Simulation summary

Crystal	Symmetry	Case	Method	Result
johachidolite AlB$_{3}$CaO$_{7}$	-	-	r²SCAN	bulk modulus K 198 GPa
sodium lead tin fluoride Na$_{2}$PbSnF$_{6}$	R3	-	r²SCAN	effective hole mass parallel to the ab plane 4.9 m_e; m*$_{h}$,∥c 3.0 m_e
zinc indium oxide Zn$_{4}$In$_{2}$O$_{7}$	P6$_{3}$/mmc	-	r²SCAN	bulk modulus K 151 GPa
intermetallic La$_{12}$ScAl$_{3}$	P4/mmm	-	r²SCAN	volume per atom 31.7 Å3/atom
magnesium hafnium indium nitride MgHf$_{4}$InN$_{2}$	P$\bar{6}$m2	-	r²SCAN	magnitude of C$_{Q}$(In) 420 MHz; position of the highest-frequency peak in the indium NQR spectrum 69.9 MHz; zz component of the N electric-field-gradient tensor in its principal axis system -0.31 ×10²¹ V/m²; quadrupole asymmetry parameter for nitrogen 0.00; magnitude of C$_{Q}$(N) 0.154 MHz; position of the highest-frequency peak in the nitrogen NQR spectrum 0.116 MHz
ErZnGa	P63mc	-	r²SCAN	PDOS(E$_{F}$) of erbium 5d orbitals per eV per atom of Er 0.22; PDOS(E$_{F}$) of zinc 3d orbitals per eV per atom of Zn 0.007; PDOS(E$_{F}$) of gallium 4s orbitals per eV per atom of Ga 0.002; PDOS(E$_{F}$) of gallium 4p orbitals per eV per atom of Ga 0.092
La4GeS3	I4/mmm	-	r2SCAN+rVV10	real part of the dielectric function at 633 nm 1.9; ε″(633 nm) 6.8
intermetallic Pd$_{3}$Ag$_{4}$Au$_{4}$	Amm2	-	r²SCAN	N(E$_{F}$) with SOC 0.29 per eV per atom
niobium molybdenum gallium carbide NbMo$_{3}$Ga$_{2}$C$_{2}$	P3m1	-	r²SCAN	bulk modulus K 198 GPa
intermetallic YSc$_{3}$Pd$_{2}$	Pmc2$_{1}$	-	r²SCAN	volume-normalised absorption cross-section of a small spherical particle in water over 400–700 nm 21 μm²/μm³; volume-normalised absorption cross-section of a small spherical particle in water over 700–1350 nm 6.3 μm²/μm³
Ba4ScNb3O12	Im-3m	-	r²SCAN	ε$_{2}$ at 0.5 eV excluding the intraband (Drude) term 0.96; ε$_{2}$ at 0.75 eV excluding the intraband (Drude) term 0.16; ε$_{2}$ at 1 eV excluding the intraband (Drude) term 0.95; ε$_{2}$ at 1.25 eV excluding the intraband (Drude) term 1.3; ε$_{2}$ at 1.5 eV excluding the intraband (Drude) term 0.77; ε$_{2}$ at 2 eV excluding the intraband (Drude) term 0.19
barium platinum fluoride BaPtF	R$\bar{3}$m	-	r²SCAN	Ba 5p electron count per atom (filled states) 6.0; band center ε_5p − E$_{VBM}$ of occupied Ba states -12.88 eV; Pt 5d electron count per atom (filled states) 9.2; band center ε_5d − E$_{VBM}$ of occupied Pt states -2.36 eV; F 2p electron count per atom (filled states) 5.7; band center ε_2p − E$_{VBM}$ of occupied F states -5.36 eV
TiNi7Sb2As2	I4/mmm	-	r²SCAN	ε$_{2}$ at 3 eV excluding the intraband (Drude) term 16; ε$_{2}$ at 5 eV excluding the intraband (Drude) term 7.6
silver cadmium indium sulfide AgCdInS$_{3}$	Cm	-	r2SCAN+rVV10	calculated direct band gap 0.58 eV
intermetallic HfZnIn$_{2}$	P4/mmm	-	r²SCAN	unscreened intraband plasma energy 5.59 eV; first (lowest) plasmon energy 12.90 eV; opaque-surface solar absorptance α$_{sol}$ 42 %; luminous transmittance T$_{lum}$ for a 10 nm thin film 14 %; spectral width of the indefinite-permittivity range 0.00 eV; avg. Im ε$_{inter}$ for λ from 800 to 2500 nm 14
potassium lithium plutonium oxide K$_{2}$LiPu$_{3}$O$_{12}$	R$\bar{3}$m	-	r2SCAN shifted to the HSE06 gap	refractive index for 589 nm light polarised normal to the c axis 2.47; refractive index at 589 nm for light polarized along c 2.11
Ba2MnScS5	Cmc21	-	r2SCAN+rVV10	volume per atom 24.6 Å3/atom
As$_{2}$RbS$_{4}$	P$\bar{1}$	-	r2SCAN+rVV10	elastic constant C$_{44}$ 14.2 GPa; elastic constant C$_{55}$ 20.8 GPa; elastic constant C$_{66}$ 17.7 GPa; elastic constant C$_{14}$ -0.1 GPa; elastic constant C$_{15}$ -8.3 GPa; elastic constant C$_{16}$ 3.4 GPa
cesium potassium calcium chloride CsK$_{2}$Ca$_{2}$Cl$_{7}$	I4/mmm	-	r2SCAN+rVV10	calculated direct band gap 5.78 eV
YbGa2Ge3	Cmc21	-	r²SCAN	unscreened intraband plasma energy 1.22 eV; minimum unscreened plasma energy over polarizations 0.76 eV; first (lowest) plasmon energy 14.89 eV; opaque-surface solar absorptance α$_{sol}$ 53 %; luminous transmittance T$_{lum}$ for a 10 nm thin film 20 %; spectral width of the indefinite-permittivity range 0.00 eV
Y2Zn5Ga3	P-4m2	-	r²SCAN	mean Bader basin volume V$_{Bader}$ of Y 16.7 Å³; mean Bader basin volume V$_{Bader}$ of Zn 17.4 Å³; mean Bader basin volume V$_{Bader}$ of Ga 19.6 Å³
intermetallic MgV$_{4}$Rh$_{5}$	P4/mmm	-	r²SCAN	ε$_{2}$ at 0.5 eV excluding the intraband (Drude) term 56; ε$_{2}$ at 0.75 eV excluding the intraband (Drude) term 42; ε$_{2}$ at 1 eV excluding the intraband (Drude) term 46; ε$_{2}$ at 1.25 eV excluding the intraband (Drude) term 46; ε$_{2}$ at 1.5 eV excluding the intraband (Drude) term 44; ε$_{2}$ at 2 eV excluding the intraband (Drude) term 36
AgSeSrTe$_{2}$Y	Cmcm	-	r2SCAN+rVV10	zz component of the Y electric-field-gradient tensor in its principal axis system 1.61 ×10²¹ V/m²; quadrupole asymmetry parameter for yttrium 0.98; zz component of the Te electric-field-gradient tensor in its principal axis system 13.0 ×10²¹ V/m²; quadrupole asymmetry parameter for tellurium 0.11; zz component of the Se electric-field-gradient tensor in its principal axis system -7.65 ×10²¹ V/m²; quadrupole asymmetry parameter for selenium 0.78
AgInF4	C2/c	-	r2SCAN + spin-orbit coupling	spin splitting ΔE$_{VB}$ 0.00 meV; valence-band spin-splitting constant 0.00 eV Å; conduction-band spin splitting 0.00 meV; spin-splitting parameter α of the conduction band 0.00 eV Å
intermetallic SrGaSn$_{2}$	C2/c	119Sn Mössbauer spectroscopy	r²SCAN	Sn isomer shift δ (vs. CaSnO$_{3}$ or SnO$_{2}$) 2.32 mm/s; quadrupole splitting (QS) at the Sn site -0.76 mm/s; zz component of the Sn electric-field-gradient tensor in its principal axis system 8.24 ×10²¹ V/m²; quadrupole asymmetry parameter for tin 0.85
uranium tantalum oxide UTa$_{3}$O$_{10}$	Fddd	-	r2SCAN+U	U 6d electron count per atom (filled states) 1.5; band center ε_6d − E$_{VBM}$ of occupied U states -4.10 eV; U 5f electron count per atom (filled states) 2.7; band center ε_5f − E$_{VBM}$ of occupied U states -1.72 eV; Ta 5d electron count per atom (filled states) 2.3; band center ε_5d − E$_{VBM}$ of occupied Ta states -5.01 eV
Ba3Lu4O9	R32	-	r²SCAN	rate of change of the band gap with pressure 10.5 meV/GPa; calculated band gap volume deformation potential -1.24 eV; calculated slope of the minimum direct gap vs. ln(V/V$_{0}$) -1.24 eV; bulk modulus −V(∂P/∂V) 118 GPa
intermetallic Pd$_{3}$Au$_{3}$Al$_{2}$	P$\bar{6}$2m	-	r²SCAN	Pd 4d electron count per atom (filled states) 9.4; normalized first moment of the occupied Pd 4d projected density of states about E$_{F}$ -3.31 eV; Au 5d electron count per atom (filled states) 9.7; normalized first moment of the occupied Au 5d projected density of states about E$_{F}$ -4.46 eV; Al 3p electron count per atom (filled states) 2.2; normalized first moment of the occupied Al 3p projected density of states about E$_{F}$ -4.24 eV
gadolinium zirconium antimonide GdZrSb	I4/mmm	-	r2SCAN+rVV10	ε$_{2}$ at 3 eV excluding the intraband (Drude) term 11; ε$_{2}$ at 5 eV excluding the intraband (Drude) term 8.8
PX-phase O$_{3}$PbTi	-	-	r²SCAN	mean Bader basin volume V$_{Bader}$ of Pb 24.9 Å³; mean Bader basin volume V$_{Bader}$ of Ti 7.1 Å³; mean Bader basin volume V$_{Bader}$ of O 13.5 Å³
FNa$_{5}$O$_{16}$Si$_{4}$Tb$_{4}$	I$\bar{4}$	-	r²SCAN	electron DOS mass m$_{de}$ 0.51 m_e; effective density of states in the conduction band at 300 K 9.1e+18 cm^-3; E$_{CB2}$ − E$_{CB1}$ 1.03 eV; hole eff. mass 9.5 m_e; m$_{dh}$* 12 m_e; effective DOS N$_{v}$ (T = 300 K) 1e+21 cm^-3
black P	Cmce	-	r2SCAN+rVV10	ε$_{2}$ at 0.5 eV excluding the intraband (Drude) term 2.2; ε$_{2}$ at 0.75 eV excluding the intraband (Drude) term 1.6; ε$_{2}$ at 1 eV excluding the intraband (Drude) term 1.4; ε$_{2}$ at 1.25 eV excluding the intraband (Drude) term 1.4; ε$_{2}$ at 1.5 eV excluding the intraband (Drude) term 1.5; ε$_{2}$ at 2 eV excluding the intraband (Drude) term 3.6